Within CCSD(T)//ωB97X-D3(BJ), gaseous ReO3F (name: fluorotrioxorhenium) (remark: not checked against measurements) is found to have an IE_v of 12.65 eV, an adiabatic ionization energy (AIE) of 12.31 eV, a vertical electron affinity (VEA) of 0.90 eV, an adiabatic electron affinity (AEA) of 1.76 eV and a first VDE of the corresponding monoanion of 2.56 eV. Within rev-vdW-DF2, the band of the O-H stretch of OH bonded to Al (one mode per cell) at the reacting site before the step O-H* + SiMe3(NMe2) → O-SiMe3* + HNMe2 on amorphous Al2O3 with 7.2 OH per nm² (1.1 nm² cell) (remark: one small patch, and a learned potential made the glass) is found to have a mean length of the bonds involved in the stretch of 0.966 Å. Within PBE0-D3(BJ) on r2SCAN+rVV10 geometries, the reaction Zn-O + H2O → Zn-OH + H-O of one molecule with one Zn-O bond in InGaZnO4 glass (at the bond with the lowest-energy activated complex found) (remark: barely checked against measurements; a learned potential made the glass; probably about 0.2 eV too low, to judge by coupled cluster on molecules; the search is unsure in glasses with a metal; the molecule may have easier ways to react; the attacked bond doesn't fully break; includes the molecule's move from another atom, where it may react more easily) is found to have an activation energy relative to the molecule's lowest-energy state next to the bond of 0.28 eV. the gas-phase addition of BCl3 to WOCl4 to form W(BCl2O)Cl5 was studied in ωB97M-V//ωB97X-D3(BJ) (remark: not checked against measurements), where its relative enthalpy ΔH of the singlet TS in step 1 of 2 at 298 K (separated reactants as zero) equals 48.8 kJ mol⁻¹. Within ωB97M-V//ωB97X-D3(BJ), gaseous RhH(CO)3 (name: tricarbonylhydridorhodium) (remark: not checked against measurements) is found to have an IE_v of 8.47 eV, an adiabatic ionization energy (AIE) of 8.19 eV, a vertical electron affinity (VEA) of 0.80 eV, an adiabatic electron affinity (AEA) of 1.00 eV and a first VDE of the corresponding monoanion of 2.03 eV. a slab of Pca2_1 ZrO2(111) in contact on both sides with the V face of short-circuited VN(111) electrodes (6 cation layers thick, VN (NaCl structure) strained to the film's in-plane lattice, single-domain state, abrupt interfaces, polarization zero at cubic fluorite) was studied in RPBE on r2SCAN+rVV10 geometries (remark: not checked against measurements; the electrode is strained by up to 6.5%; an electrode reconstructed; the film became distorted at an interface), where its out-of-plane electric field in the film (negative when opposite to the polarization) equals 1.9 MV/cm. hexagonal BiIn2 (space group P6_3/mmc) (DFT-r2SCAN optimised crystal structure) was studied in LAK (remark: without dispersion, so weakly bound layers or chains may lie too far apart), where its product of bulk resistivity and electron mean free path for current along a, with constant mean free path equals 14.2 ×10⁻¹⁶ Ω m², its ρ₀λ product along c (constant mean free path approximation) equals 13.4 ×10⁻¹⁶ Ω m² and its constant-mean-free-path ρλ (harmonic mean over the three principal axes) equals 14.0 ×10⁻¹⁶ Ω m². gaseous AlF(OH)⁺ (singlet, cation of: fluoro(hydroxo)aluminium) was studied in ωB97X-D3(BJ), where its zero-point energy equals 0.410 eV, its lowest harmonic vibrational wavenumber equals 86 cm^-1 and its highest harmonic vibrational frequency equals 3973 cm^-1. Within PBEsol on rescaled r2SCAN geometries, a freestanding NW (wire axis ∥ [100], D = 0.8 nm) of tetragonal tungsten silicide (WSi2) (space group I4/mmm) (12 atoms/cell, cell formula W4Si8, 300 K, I ∥ wire axis) (remark: not checked against measurements; very sensitive to the Fermi level) is found to have a ballistic conductance at -0.2 eV relative to the Fermi level of 4.27 G₀, a ballistic conductance at -0.1 eV relative to the Fermi level of 3.28 G₀, a ballistic conductance at +0.1 eV relative to the Fermi level of 3.80 G₀ and a ballistic conductance at +0.2 eV relative to the Fermi level of 2.88 G₀. a MgO/BeO superlattice (rock salt, (001) orientation) (4 and 2 cation planes in turn, stress-free, space group Pmn21, pseudocubic axes a ≤ b) was studied in PBEsol on r2SCAN+rVV10 geometries (remark: not checked against measurements; the rock-salt cell is probably only metastable), where its mean Z*_aa(O) equals -1.94 e, its mean O BEC along b equals -1.94 e and its mean oxygen Born dynamical charge along c equals -1.99 e. Within r2SCAN ΔSCF on r2SCAN+rVV10 geometries, a surface Ir atom (bonded to 9 Ir, and to S of the adsorbate; 0.2 Å above the adsorbate-free surface's top heavy atom) beside intact adsorbed SF4 on bare Ir(111) (coverage 0.98 per nm²) (remark: its lab check passed, but had no case like this; at best metastable, as a reacted form is lower) is found to have an Ir 4f7/2 core-electron binding energy (CEBE) from E_F on a scale anchored to one measured line of 60.82 eV, an Ir 4f7/2 chemical shift referenced to the substrate's own Ir 4f7/2 line of 0.01 eV, an initial-state Ir 4f7/2 chemical shift referenced to the substrate signal of -0.17 eV and a ΔBE_final(Ir 4f7/2) vs. substrate peak of 0.18 eV. H2S adsorbate on hydroxylated monoclinic HfO2(-111) with surface densities of 2.3 nm⁻² terminal OH, 2.3 nm⁻² bridging OH and 2.3 nm⁻² H2O (molecularly adsorbed at 0.76 per nm²) was studied in r2SCAN+rVV10 (remark: not checked against measurements; at best metastable, as a reacted form is lower in r2SCAN+rVV10), where its E_slab+ads − E_slab − E_ads,free equals -0.69 eV. CH2CH* → CH2C* + H* on Si-terminated TiSi(210) (b < c < a) was studied in harmonic transition-state theory on optB88-vdW//rev-vdW-DF2 (remark: the same calculation in rev-vdW-DF2 missed its lab check on barriers), where its log10 of the forward rate constant in s⁻¹ at 200 °C equals 5.1, its log10 of the forward rate constant in s⁻¹ at 300 °C equals 6.5, its log10 of the forward rate constant in s⁻¹ at 400 °C equals 7.6 and its log10 of the site-normalized backward rate constant in s⁻¹ at unit coverages, 300 °C equals 8.4. Within HSE06 + Boltzmann transport with a constant mean free path, orthorhombic PtLu2 (space group Pnma) (r2SCAN-relaxed structure, b < a < c) (remark: not checked against measurements) is found to have a transverse orbital magnetoresistance Δρ/ρ at Bλ = 100 T nm (averaged over three axes) of 2.9 %, a transverse orbital magnetoresistance Δρ/ρ at Bλ = 1000 T nm (averaged over three axes) of 64 %, an orbital Δρ_∥/ρ_0 averaged over three axes at Bℓ = 100 T·nm of 1.5 % and an orbital Δρ_∥/ρ_0 averaged over three axes at Bℓ = 1000 T·nm of 24 %. Within DFT-HSE06, oxygen vacancy (V_O) in the vicinity of the Si4O5N2/Si(001) interface (0.3 Å into the amorphous Si4O5N2 from interface 1, total charge 0, reaction: Si-Si + NH3 → Si-NH2 + H-Si) (remark: one path at one site in one model; an end point may not be fully relaxed; more than one step, with one saddle converged; not checked against measurements) is found to have an apparent reaction barrier measured from the isolated neutral site and gaseous NH3 of 2.09 eV. splitting of chemisorbed Al(C2H5)I2 into adsorbed Al(C2H5)I and an iodine adatom on Al-terminated θ-CuAl2(001) was studied in RPBE//rev-vdW-DF2 (remark: this method puts whole depositions too far uphill), where its energy of reaction with all species adsorbed separately equals 0.08 eV. F on N's site in wurtzite GaN (space group P63mc) (charge 0) was studied in DFT-r2SCAN (remark: such values missed their lab check, which had only other elements), where its initial-state chemical shift of the gallium 2p binding energy for one atom 3.2 Å from the centre of the defect, referenced to the perfect lattice equals 0.02 eV and its initial-state chemical shift of the gallium 2p binding energy for one atom 3.3 Å from the centre of the defect, referenced to the perfect lattice equals 0.09 eV. Within transition-state theory on optB88-vdW//r2SCAN+rVV10, butanethiol adsorbed on clean NiSi(010) facet (space group No. 62 in the Pnma setting, shortest lattice vector b) (1.13 nm² supercell, gas pressure 10 Pa) (remark: not checked against measurements; the slab has a lower form) is found to have a log10 θ_eq of the intact molecule at 250 °C, neglecting reactions of -2.4. the reaction NbH3(Cp)* → NbH2(Cp)* + H* on Si-terminated NbSi2(10-12) was studied in harmonic transition-state theory on RPBE//rev-vdW-DF2 (remark: the surface itself rearranges), where its log10 of the forward rate constant in s⁻¹ at 200 °C equals 10.5, its log10 of the forward rate constant in s⁻¹ at 300 °C equals 11.0, its log10 of the forward rate constant in s⁻¹ at 400 °C equals 11.4 and its log10 of the site-normalized backward rate constant in s⁻¹ at unit coverages, 300 °C equals 5.6. the gas-phase dissociative ionization e⁻ + ZrCl(NMe2) → ZrCl⁺ + NMe2 + 2 e⁻ was studied in CCSD(T)//ωB97X-D3(BJ) (remark: not checked against measurements; a ground state's spin is unsure), where its E_th (thermochemical, 0 K) equals 10.70 eV. Within RPBE, interstitially dissolved B at the [001] symmetric tilt Σ5 (210) boundary in CsCl-type RuAl (one impurity atom per 1.19 nm²) (remark: not checked against measurements) is found to have a Rice-Wang strengthening energy per solute atom (positive = strengthening, negative = embrittling), solute in its most stable site on either fracture surface of -0.15 eV. Within rev-vdW-DF2 with HSE06 band edges, P on Ta's site in B-Ta2O5 (space group C2/c) (with the pure elements as reservoirs) (remark: not checked against measurements) is found to have a defect formation energy E^f for a mid-gap Fermi level of 4.19 eV and an energetically most favorable charge state, Fermi level halfway between VBM and CBM of 0.00 e. Within r2SCAN+rVV10, SiH3(NiPr2) over hydroxylated h-La2O3(0001) (hexagonal, 10.0 OH per nm²) (molecularly adsorbed at 0.83 per nm²) (remark: not checked against measurements; one of several forms of this termination; the surface is metastable, as it has a lower form) is found to have an E_slab+ads − E_slab − E_ads,free of -1.02 eV. Within DFT-HSE06, a peroxide defect formed by hole self-trapping (charge state +2) in amorphous In-Ga-Zn-O (In:Ga:Zn = 4:1:1) (localized within a few Å of an O site at the valence band maximum, originally coordinated by one Zn (1.98 Å) and two In (2.05, 2.13 Å)) (remark: a learned potential made the glass; not checked against measurements, and a related check on crystals missed; a single hole may be bound too weakly; one site in one model) is found to have a U_eff of -1.54 eV.